r2SCAN run on SrNiRhGe2 [P4/nmm] finished: absorption cross section per particle volume (C_abs/V) for a small sphere immersed in water, 400 to 700 nm = 24 μm²/μm³, absorption cross section per particle volume (C_abs/V) for a small sphere immersed in water, 700 to 1350 nm = 5.3 μm²/μm³
r²SCAN+rVV10 run on Y3In3TiSe8 [R-3m] finished: absorption cross section per particle volume (C_abs/V) for a small sphere immersed in water, 400 to 700 nm = 5.9 μm²/μm³, absorption cross section per particle volume (C_abs/V) for a small sphere immersed in water, 700 to 1350 nm = 4.1 μm²/μm³
r2SCAN run on Nb5Ge2Sb [I4/mcm] finished: absorption cross section per particle volume (C_abs/V) for a small sphere immersed in water, 400 to 700 nm = 15 μm²/μm³, absorption cross section per particle volume (C_abs/V) for a small sphere immersed in water, 700 to 1350 nm = 5.9 μm²/μm³
r2SCAN run on ScVP [P4/nmm] finished: absorption cross section per particle volume (C_abs/V) for a small sphere immersed in water, 400 to 700 nm = 15 μm²/μm³, absorption cross section per particle volume (C_abs/V) for a small sphere immersed in water, 700 to 1350 nm = 5.4 μm²/μm³
r2SCAN run on La3Rh2Zn9 [Immm] finished: absorption cross section per particle volume (C_abs/V) for a small sphere immersed in water, 400 to 700 nm = 20 μm²/μm³, absorption cross section per particle volume (C_abs/V) for a small sphere immersed in water, 700 to 1350 nm = 4.3 μm²/μm³
r2SCAN run on Sc3Co [Pnma] finished: absorption cross section per particle volume (C_abs/V) for a small sphere immersed in water, 400 to 700 nm = 14 μm²/μm³, absorption cross section per particle volume (C_abs/V) for a small sphere immersed in water, 700 to 1350 nm = 4.9 μm²/μm³
r2SCAN run on B2 MnZn [Pm-3m] finished: absorption cross section per particle volume (C_abs/V) for a small sphere immersed in water, 400 to 700 nm = 16 μm²/μm³, absorption cross section per particle volume (C_abs/V) for a small sphere immersed in water, 700 to 1350 nm = 5.4 μm²/μm³
r2SCAN run on Ag3In2SbSe6 [P-3m1] finished: absorption cross section per particle volume (C_abs/V) for a small sphere immersed in water, 400 to 700 nm = 7.3 μm²/μm³, absorption cross section per particle volume (C_abs/V) for a small sphere immersed in water, 700 to 1350 nm = 1.9 μm²/μm³
r2SCAN run on La2IrInC [P4/mmm] finished: absorption cross section per particle volume (C_abs/V) for a small sphere immersed in water, 400 to 700 nm = 24 μm²/μm³, absorption cross section per particle volume (C_abs/V) for a small sphere immersed in water, 700 to 1350 nm = 6.4 μm²/μm³
r2SCAN run on YNi4Ga6 [P-6m2] finished: absorption cross section per particle volume (C_abs/V) for a small sphere immersed in water, 400 to 700 nm = 17 μm²/μm³, absorption cross section per particle volume (C_abs/V) for a small sphere immersed in water, 700 to 1350 nm = 4.3 μm²/μm³
r2SCAN run on C40 TaSi2 [P6222] finished: absorption cross section per particle volume (C_abs/V) for a small sphere immersed in water, 400 to 700 nm = 6.5 μm²/μm³, absorption cross section per particle volume (C_abs/V) for a small sphere immersed in water, 700 to 1350 nm = 3.4 μm²/μm³
r2SCAN run on SrPtZnGa [R3m] finished: absorption cross section per particle volume (C_abs/V) for a small sphere immersed in water, 400 to 700 nm = 38 μm²/μm³, absorption cross section per particle volume (C_abs/V) for a small sphere immersed in water, 700 to 1350 nm = 5.3 μm²/μm³
r2SCAN run on MgPdZn [Cmcm] finished: absorption cross section per particle volume (C_abs/V) for a small sphere immersed in water, 400 to 700 nm = 25 μm²/μm³, absorption cross section per particle volume (C_abs/V) for a small sphere immersed in water, 700 to 1350 nm = 2.5 μm²/μm³
r²SCAN+rVV10 run on K3Pb2CeSe6 [C2/m] finished: absorption cross section per particle volume (C_abs/V) for a small sphere immersed in water, 400 to 700 nm = 6.5 μm²/μm³, absorption cross section per particle volume (C_abs/V) for a small sphere immersed in water, 700 to 1350 nm = 4.7 μm²/μm³
r2SCAN run on MgZrNi [Cmcm] finished: absorption cross section per particle volume (C_abs/V) for a small sphere immersed in water, 400 to 700 nm = 17 μm²/μm³, absorption cross section per particle volume (C_abs/V) for a small sphere immersed in water, 700 to 1350 nm = 4.6 μm²/μm³
r2SCAN run on Ti2C [Fd-3m] finished: absorption cross section per particle volume (C_abs/V) for a small sphere immersed in water, 400 to 700 nm = 19 μm²/μm³, absorption cross section per particle volume (C_abs/V) for a small sphere immersed in water, 700 to 1350 nm = 5.3 μm²/μm³
r²SCAN+rVV10 run on K5Pb2S5 [C2/m] finished: absorption cross section per particle volume (C_abs/V) for a small sphere immersed in water, 400 to 700 nm = 6.9 μm²/μm³, absorption cross section per particle volume (C_abs/V) for a small sphere immersed in water, 700 to 1350 nm = 5.1 μm²/μm³
r2SCAN run on TmNi2Ge2 [I4/mmm] finished: absorption cross section per particle volume (C_abs/V) for a small sphere immersed in water, 400 to 700 nm = 20 μm²/μm³, absorption cross section per particle volume (C_abs/V) for a small sphere immersed in water, 700 to 1350 nm = 7.8 μm²/μm³
r2SCAN run on Sc4Ga5Al [P4/m] finished: absorption cross section per particle volume (C_abs/V) for a small sphere immersed in water, 400 to 700 nm = 14 μm²/μm³, absorption cross section per particle volume (C_abs/V) for a small sphere immersed in water, 700 to 1350 nm = 5.6 μm²/μm³
r2SCAN run on ordered Sr0.5Ca0.5AgZn [P-3m1] finished: absorption cross section per particle volume (C_abs/V) for a small sphere immersed in water, 400 to 700 nm = 23 μm²/μm³, absorption cross section per particle volume (C_abs/V) for a small sphere immersed in water, 700 to 1350 nm = 6.1 μm²/μm³
r2SCAN run on YbPdSn2 [Cmcm] finished: absorption cross section per particle volume (C_abs/V) for a small sphere immersed in water, 400 to 700 nm = 15 μm²/μm³, absorption cross section per particle volume (C_abs/V) for a small sphere immersed in water, 700 to 1350 nm = 6.3 μm²/μm³
r²SCAN+rVV10 run on BiSb [R-3m] finished: absorption cross section per particle volume (C_abs/V) for a small sphere immersed in water, 400 to 700 nm = 7.0 μm²/μm³, absorption cross section per particle volume (C_abs/V) for a small sphere immersed in water, 700 to 1350 nm = 2.2 μm²/μm³
r2SCAN run on LaCu2InGe [P4/nmm] finished: absorption cross section per particle volume (C_abs/V) for a small sphere immersed in water, 400 to 700 nm = 17 μm²/μm³, absorption cross section per particle volume (C_abs/V) for a small sphere immersed in water, 700 to 1350 nm = 8.3 μm²/μm³
r2SCAN run on CoPd [R-3m] finished: absorption cross section per particle volume (C_abs/V) for a small sphere immersed in water, 400 to 700 nm = 13 μm²/μm³, absorption cross section per particle volume (C_abs/V) for a small sphere immersed in water, 700 to 1350 nm = 3.4 μm²/μm³
r2SCAN run on Zr5Ga [Cmmm] finished: absorption cross section per particle volume (C_abs/V) for a small sphere immersed in water, 400 to 700 nm = 14 μm²/μm³, absorption cross section per particle volume (C_abs/V) for a small sphere immersed in water, 700 to 1350 nm = 3.9 μm²/μm³
r2SCAN run on Y3Mg2RuIr2Zn [Amm2] finished: absorption cross section per particle volume (C_abs/V) for a small sphere immersed in water, 400 to 700 nm = 13 μm²/μm³, absorption cross section per particle volume (C_abs/V) for a small sphere immersed in water, 700 to 1350 nm = 4.3 μm²/μm³
r2SCAN run on Pd7Bi2 [P42/mnm] finished: absorption cross section per particle volume (C_abs/V) for a small sphere immersed in water, 400 to 700 nm = 17 μm²/μm³, absorption cross section per particle volume (C_abs/V) for a small sphere immersed in water, 700 to 1350 nm = 4.5 μm²/μm³
r2SCAN run on Mg5In6 [P-1] finished: absorption cross section per particle volume (C_abs/V) for a small sphere immersed in water, 400 to 700 nm = 8.5 μm²/μm³, absorption cross section per particle volume (C_abs/V) for a small sphere immersed in water, 700 to 1350 nm = 2.6 μm²/μm³
r2SCAN run on CeNi2Ge2 [I4/mmm] finished: absorption cross section per particle volume (C_abs/V) for a small sphere immersed in water, 400 to 700 nm = 19 μm²/μm³, absorption cross section per particle volume (C_abs/V) for a small sphere immersed in water, 700 to 1350 nm = 7.0 μm²/μm³
r2SCAN run on HoMg2 [P63/mmc] finished: absorption cross section per particle volume (C_abs/V) for a small sphere immersed in water, 400 to 700 nm = 23 μm²/μm³, absorption cross section per particle volume (C_abs/V) for a small sphere immersed in water, 700 to 1350 nm = 5.7 μm²/μm³
r2SCAN run on ordered Ni3Sn0.5Ge0.5 [P4/mmm] finished: absorption cross section per particle volume (C_abs/V) for a small sphere immersed in water, 400 to 700 nm = 20 μm²/μm³, absorption cross section per particle volume (C_abs/V) for a small sphere immersed in water, 700 to 1350 nm = 2.5 μm²/μm³
r2SCAN run on LaCuAs2 [Fmm2] finished: absorption cross section per particle volume (C_abs/V) for a small sphere immersed in water, 400 to 700 nm = 11 μm²/μm³, absorption cross section per particle volume (C_abs/V) for a small sphere immersed in water, 700 to 1350 nm = 5.0 μm²/μm³